Computed values

Q: What does r²SCAN give for a Si–Sn defect pair (Si$_{\mathrm{i}}$–Sn$_{\mathrm{Si}}$) in diamond cubic silicon [Fd$\bar{3}$m, no. 227] (net spin 1 μB at charge +1 and 0 μB at charge 0, in a metastable form at charge +1) (remark: one charge is never the lowest (negative U); it has rearranged away from the named sites; the pair isn't bound at some charges; such energies were too low in their lab check)?
A: The vertical optical emission energy, conduction band to defect, charge +1 before capture is 0.14 eV and the E$_{opt}$ (vertical), hole photoionization to the valence band from charge +1 is 0.63 eV.

Task: estimate the HSE06 result for a Te-on-O substitution in m-hafnia (on the O site with 3 Hf neighbours at a mean 2.08 Å, net spin 1 μB at charge +1 and 0 μB at charge 0) (remark: it has rearranged away from the named sites; one charge is never the lowest (negative U); the host also self-traps holes; such energies were too low in their lab check).
Answer: vertical optical emission energy, defect to valence band, charge 0 before capture 1.69 eV and E$_{opt}$ (vertical), hole photoionization to the valence band from charge +1 3.79 eV

Q: What does HISS give for a vacancy–Sn defect pair (V$_{\mathrm{N}}$–Sn$_{\mathrm{Ga}}$) in wurtzite gallium(III) nitride (net spin 1 μB at charge +1 and 0 μB at charge 0) (remark: such values missed their lab check)?
A: The vertical optical emission energy, conduction band to defect, charge +1 before capture is 0.06 eV, the E$_{opt}$ (vertical), electron photoionization to the conduction band from charge 0 is 1.84 eV, the vertical optical emission energy, defect to valence band, charge 0 before capture is 2.22 eV and the E$_{opt}$ (vertical), hole photoionization to the valence band from charge +1 is 3.99 eV.

Task: estimate the DD-r²SCAN result for a Mn-on-Si substitution in 4H-silicon carbide [P6$_3$mc, no. 186] (on the hexagonal site of Si, net spin 4 μB at charge -1 and 5 μB at charge -2) (remark: such values missed their lab check).
Answer: vertical optical emission energy, conduction band to defect, charge -1 before capture 0.90 eV, E$_{opt}$ (vertical), electron photoionization to the conduction band from charge -2 1.60 eV, vertical optical emission energy, defect to valence band, charge -2 before capture 1.90 eV and E$_{opt}$ (vertical), hole photoionization to the valence band from charge -1 2.60 eV